compound	symmetry	system	method	remark	result
O vacancy with added H near the interface of amorphous HfO2 on monolayer WSe2	-	2.0 Å deep in a-HfO2, measured from interface 1	HSE06+D3(BJ)	one site in one model; the defect moves or rebonds away from this site; includes a wider rearrangement of the stack; a lower structure may be missing; the passivant doesn't stay bonded at the defect; a nearby site is lower; a lower state of another sort isn't counted; an unsure charge correction; not checked against measurements	binding energy (positive if bound) relative to interstitial H 5.3 Å into the amorphous HfO2 (Fermi level at the VBM of monolayer WSe2) 0.47 eV
amorphous HfSiO4 network	-	reaction Hf-O + NH3 → Hf-NH2 + H-O of one molecule with one Hf-O bond, for one 1.93 Å Hf–O bond chosen for its low-energy transition state, attacked Hf coordinated by 6 O, leaving O by 2 Hf, Hf–O–Hf angle 144°	r²SCAN+rVV10	a learned potential made the glass; other bonds change too	zero-point vibrational energy correction for the pre-reactive complex with respect to the separated molecule and glass 0.15 eV
hydroxylated monoclinic HfO2(-111) with 2.3 terminal and 2.3 bridging OH/nm²	-	reaction OH* + EtSH → SEt* + H2O (surface group's replacement), 1.31 nm² supercell	r²SCAN+rVV10	-	Hf-S internuclear distance across the new bond in the optimized product structure 2.54 angstrom
the aqueous cleavage of the Ga-N bond of [Ga(OH)3-NH2]⁻ (a cluster model of GaN in an alkali) by acid hydrolysis with H3O⁺	-	3 further explicit waters, etchant at 1 mol/L, hydrolysis	r²SCAN-D4/SMD//B3LYP-D4	this method missed its lab check; the change with temperature is unreliable; the metal has fewer neighbors than in many solids, so may react far more easily than its film; the metal may hold too few waters; ωB97M-V's barriers on metals are below measured ones	lg(k/s⁻¹) per bond from Eyring theory at 80 °C and c(etchant) = 1 mol/L 7.4; lg(k/s⁻¹) per bond from Eyring theory at 160 °C and c(etchant) = 1 mol/L 8.5
clean copper (111) surface	-	reaction [C3H7Cl2Si]* + HfCp(NMe2)3 → NMe2* + [C3H7Cl2Si]Hf(C5H5)(NMe2)2* (HfCp(NMe2)3 = (cyclopentadienyl)tris(dimethylamido)hafnium) at a full inhibitor layer of trichloro(propyl)silane (bound by Si(nPr)Cl3 → SiC3H7Cl2* + Cl*; 2.0 per nm²), surface cell area 1.48 nm²	r²SCAN+rVV10	an unconfirmed saddle	d(Hf–Cl) of the reacting pair at the TS 2.65 angstrom; d(Hf–N) of the reacting pair at the TS 3.35 angstrom; d(N–Cu) of the reacting pair at the TS 2.02 angstrom
Al on In's site with added H near the interface of amorphous Al2O3 on amorphous In3GaZn2O8	-	6.6 Å into the amorphous In3GaZn2O8 from interface 1	r2SCAN meta-GGA	one site in one model; not checked against measurements	E_bind (> 0 if bound) relative to interstitial H 5.3 Å into amorphous In3GaZn2O8, E_F at VBM (a-In3GaZn2O8) -0.25 eV; H dissociation energy to interstitial H 5.3 Å into a-In3GaZn2O8, E_F at mid-gap of a-In3GaZn2O8 -0.25 eV; binding energy of H relative to interstitial H at 5.3 Å into the amorphous In3GaZn2O8, positive for bound, E_F at the a-In3GaZn2O8 CBM -0.25 eV
thermal atomic layer deposition of Mo3Si from MoF6 followed by SiH2Cl2 on the Si-terminated Mo3Si(110) surface	-	doses: 10 Pa for 2 s then 100 Pa for 10 s, with 5 s purges	a mean-field microkinetic model on rev-vdW-DF2 (worse than guessing on published processes)	this model missed its lab check; some by-products' volatility is assumed; saturation is unsure, as dense layers rebuild the surface; self-limited growth, off the film's composition; the amount may depend on the film's assumed reach	net growth per cycle (GPC) of Mo at 200 °C 12 atoms/nm²; net growth per cycle (GPC) of Si at 200 °C 24 atoms/nm²; net growth per cycle (GPC) of Mo at 300 °C 13 atoms/nm²; net growth per cycle (GPC) of Si at 300 °C 26 atoms/nm²; net growth per cycle (GPC) of Mo at 400 °C 15 atoms/nm²; net growth per cycle (GPC) of Si at 400 °C 30 atoms/nm²
amorphous Ta2O5 with 4.7×10¹⁴ OH/cm²	-	reaction O-H* + AlMe2Cl → O-AlMeCl* + CH4 (first ligand exchange), 1.27 nm² supercell	rev-vdW-DF2//r²SCAN+rVV10	not checked against measurements; includes a rearrangement after desorption; one patch of a glass that a learned potential made	desorption energy of the gas-phase product -0.65 eV
HfCuGe2	No. 129	r2SCAN-relaxed structure	PBEsol + Boltzmann transport with a constant relaxation time	the same calculation in r2SCAN missed its lab check on Hall coefficients for a constant mean free path	ordinary Hall effect (OHE) coefficient in a weak a-axis magnetic field at 295 K (negative for electrons) 4.24 ×10⁻¹⁰ m³/C; low-field ordinary R_H (295 K, H ∥ c) 0.024 ×10⁻¹⁰ m³/C; ordinary R_H at 295 K (low-field limit, directional average, negative if electron-like) 2.83 ×10⁻¹⁰ m³/C
single ruthenium adatom at a B step with a triangular microfacet on Ru(0001), with Sb in every third edge site	-	-	DFT (PBEsol)	the same calculation in r2SCAN+rVV10 missed its lab check on metal adatoms; the adatom is metastable, as it's lower once it enters or rearranges the surface; functionals disagree on its spin; the added element's arrangement is assumed	adatom binding energy at the foot of the step, relative to the free atom (negative if bound) -6.799 eV
amorphous SiO2 with 4.1 OH per 100 Å² of surface	-	reaction O-H* + Ta(NMe2)5 → O-Ta(NMe2)4* + HNMe2 (Ta(NMe2)5 = pentakis(dimethylamido)tantalum) at a full inhibitor layer of (dimethylamino)trimethylsilane (bound by SiMe3(NMe2) + H* → SiC3H9* + C2H7N; 2.8 per nm²), 1.45 nm² supercell, gas pressure 10 Pa	transition-state theory on ωB97M-V//r²SCAN+rVV10	not checked against measurements; a higher saddle may lie on the way; one patch of a glass that a learned potential made; the slab has a lower form; with estimated vibrations	E_a(from adsorbed state, 250 °C) in the Arrhenius rate law 2.71 eV; lg(k/s⁻¹) for the reaction starting from the adsorbed state, 250 °C -13.4; log10 of the reaction probability per surface collision at 250 °C -29.4
reaction Al(CH3)2(Cp)* → Al(CH3)(Cp)* + CH3* on Al/Co-terminated CoAl(110)	-	-	optB88-vdW//rev-vdW-DF2	this method puts whole depositions too far uphill	ΔE_rxn (species adsorbed separately) -1.39 eV